| Compound | Space group | Method | Result |
|---|---|---|---|
| Gd$_{2}$O$_{4}$Sr | Pnma | r2SCAN meta-GGA | density ρ 7.31 g/cm³; decomposition energy (negative if stable) -1 meV atom⁻¹; atomization energy per atom 6.54 eV atom⁻¹ |
| A15 NiV$_{3}$ | - | a learned potential, harmonic, on a structure that the potential relaxed and DFT didn't | lowest Γ-point optical phonon frequency from a machine-learned potential (negative if imaginary) 157 1/cm; maximum phonon frequency at Γ from a machine-learned interatomic potential (no NAC) 345 1/cm; lowest phonon frequency at cell-doubling wavevectors from a machine-learning potential (negative if imaginary) 113 1/cm; wavenumber of the largest imaginary mode from a machine-learned force field (written as negative, 0 if absent) 0 1/cm; maximum phonon frequency (machine-learning potential) 349 1/cm; average phonon frequency from a machine-learning interatomic potential 210 1/cm |